{"compound": "non-crystalline Ga-Zn oxide of metal composition Ga:Zn = 1:2", "system": "Zn atom (bonded to 4 O; 2.72 Å from the defect) at an O vacancy holding two H (charge +2; as one H on metal and a hydroxyl; the missing O was bonded to 2 Ga and 1 Zn; nearest metals Ga at 1.9 Å, Ga at 1.9 Å, Ga at 2.9 Å, Zn at 3.0 Å and Zn at 3.3 Å)", "method": "r2SCAN", "remark": "not checked against measurements; a learned potential made the glass; without the cell's charged background, about 0.2 eV higher per unit of positive charge; with the core hole its sign may differ", "Zn 1s XPS binding energy shift (initial-state approximation) referenced to the mean of all Zn sites in the defect-free film [eV]": 0.37, "Zn 1s binding energy shift in the initial-state approximation, relative to the same atom without the defect [eV]": 0.01}
{"compound": "alpha-quartz silicon(IV) oxide", "space_group": "P3₂21", "system": "sulfur–tin complex (S_O–Sn_Si), overall spin moment 1 μB when the defect charge is +3, 0 μB when it is +2, metastable arrangement when it is +2", "method": "HISS", "remark": "it has rearranged away from the named sites; one charge is never the lowest (negative U); an unsure charge correction", "generalised configuration coordinate offset ΔQ between the +3 and +2 charge states [amu^½ Å]": 5.11, "largest atom displacement on changing charge state, +3/+2 [Å]": 0.31}
{"compound": "fluorinated monoclinic HfO2(-111), with 18.3 F per nm²", "system": "surface Hf atom (bonded to 4 O and 4 F; 2.4 Å below the adsorbate-free surface's top heavy atom; one of 3 alike) beside intact adsorbed Ta(NMe2)5, coverage 0.76 per nm²", "method": "PBEsol ΔSCF on r²SCAN+rVV10 geometries", "remark": "its lab check passed, but had no case like this; the surface is metastable, as it has a lower form; its calibration, in a metal, may not carry over; a bond of the surface opens; less sure, as electrons probably drifted into a level that the hole pulls down; less sure for a transition metal in a compound", "Hf 4f7/2 BE (vs. E_vac of the adsorbate-free surface, one-point calibration to experiment) [eV]": 23.99}
{"compound": "TiN(001)/a-HfO₂/a-SiO₂/TiN(001) with 1.7 nm⁻² of excess O", "system": "N atom (bonded to 4 Ti at 2.04 to 2.20 Å and 1 Hf at 2.30 Å; 2.1 Å from the defect's centre; in the electrode's outer plane against the amorphous HfO2) at a Ti vacancy (in the electrode's outer plane against the amorphous HfO2) in a stack", "method": "r²SCAN ΔSCF", "remark": "atoms' shifts narrowly missed their lab check; one small model of the interface; the stack has a lower, rebuilt form", "N 1s BE (vs. EF, calibrated to one measured line) [eV]": 396.55, "shift in the nitrogen 1s binding energy from its average in the interior of the electrode in the structure without the defect [eV]": -0.63}
{"compound": "amorphous In-Ga-Zn oxide (In:Ga:Zn = 2:1:1)", "system": "O atom (bonded to 2 In, 1 Ga and 1 Zn; 2.79 Å from the defect) at an O vacancy with one H 3.7 Å away (charge -1; as H on metal; the missing O was bonded to 1 In, 1 Ga and 1 Zn; the metals nearest to the vacant site are In at 2.2 Å, In at 2.6 Å, Ga at 3.3 Å, Zn at 3.6 Å and Ga at 3.8 Å)", "method": "LAK on r²SCAN geometries", "remark": "such values missed their lab check; a learned potential made the glass; it may ionize in a larger cell; metals trap two of the electrons, and in HSE06 such forms are almost never as stable as charge +1; includes a lasting rearrangement of the glass", "¹⁷O quadrupolar coupling constant C_Q [MHz]": -0.98}
{"compound": "pristine Pd(111)", "system": "ordered monolayer of the thiol C8H18S (R-SH → RS* + ½ H2, R = octyl), 4.36 × 10¹⁴ molecules/cm², 2 per cell", "method": "rev-vdW-DF2", "remark": "not checked against measurements; r2SCAN+rVV10's magnetism here may be an artefact", "energy change per molecule on reaction of the gas with the uncoated surface (negative if energy is released) [eV]": -2.17, "monolayer formation energy per unit area from the uncoated surface and the gas (negative if favourable) [eV/nm²]": -9.5, "WF of the uncoated surface [eV]": 5.56}
{"compound": "a single Sn adatom at a close-packed step of Rh(100)", "method": "transition-state theory on RPBE with PBEsol's prefactor", "remark": "the same calculation in r2SCAN+rVV10 missed its lab check on barriers", "hop frequency per pathway along the bottom of the step at 25 °C [s⁻¹]": 84000, "hop frequency per pathway along the bottom of the step at 100 °C [s⁻¹]": 2.7e+06, "hop frequency per pathway along the bottom of the step at 250 °C [s⁻¹]": 1.5e+08, "hop frequency per pathway along the bottom of the step at 400 °C [s⁻¹]": 1.3e+09}
{"compound": "β-Ga2O3", "space_group": "C2/m", "system": "Hg on Ga's site, charge 0, spin 1/2, on the Ga site with 6 O at a mean 2.00 Å, about C1 symmetry, nucleus: O with 3 Ga at 1.87 to 2.10 Å and 1 Hg at 2.23 Å, 2.23 Å from the atom with the most spin", "method": "DD-PBE0 on HSE06 geometries", "isotropic hyperfine parameter a for ¹⁷O [MHz]": -41.2, "anisotropic ¹⁷O hyperfine coupling constant b (A∥ = a + 2b) [MHz]": -24.3, "¹⁷O quadrupole coupling constant [MHz]": -2.43, "Voronoi spin population of the atom [electrons]": 0.141}
{"compound": "Ti(N(CH3)2)2Cl2 adsorbed on Al-terminated γ-TiAl(110) precovered with 3.7 CH3CH(CH2)CH3 per nm²", "system": "surface cell area 1.37 nm²", "method": "r²SCAN+rVV10//rev-vdW-DF2", "remark": "the same calculation in rev-vdW-DF2 missed its lab check on clean surfaces; the surface itself rearranges; may include a further rebuilding of the surface; the slab's lower magnetic state isn't used", "adsorbate binding energy (negative = attractive) [eV]": -0.56}
{"compound": "wurtzite AlN with Mg and Zr substituting for 25% and 25% of all cations, respectively, and occupying entire [0001] cation columns", "system": "mechanically free, Al₂₄Mg₁₂Zr₁₂N₄₈ cell, lowest of the unconstrained pathways found for reversing the polarization of 48 formula units", "method": "r²SCAN+rVV10", "volume per cation at the transition state [Å^3]": 24.08, "c/a ratio at the transition state": 1.482, "calculated band gap Eg (at the transition state) [eV]": 2.67}
{"compound": "non-crystalline In-Zn oxide of metal composition In:Zn = 2:1", "system": "Zn atom (bonded to 4 O at 1.93 to 2.05 Å), quenched structure 4, no defects", "method": "r2SCAN", "remark": "such values missed their lab check; a learned potential made the glass", "QCC C_Q for Zn-67 [MHz]": 20.9, "electric field gradient asymmetry parameter": 0.89}
{"compound": "antipolar orthorhombic (Pbca) Hf₀.₅Zr₀.₅O₂ doped with 12.5 cat.% Y, charge-compensated by oxygen vacancies on 3.12% of the O sites", "system": "on a (111) polar-phase template at +2% epitaxial strain, in its own energetically favored orientation, one Hf₁₄Zr₁₄Y₄O₆₂ quasirandom configuration", "method": "r²SCAN+rVV10", "mean Y charge state from Bader partitioning, positive for electron loss [e]": 2.25, "mean Hf charge state from Bader partitioning, positive for electron loss [e]": 2.73, "mean Zr charge state from Bader partitioning, positive for electron loss [e]": 2.68, "mean O charge state from Bader partitioning, positive for electron loss [e]": -1.37}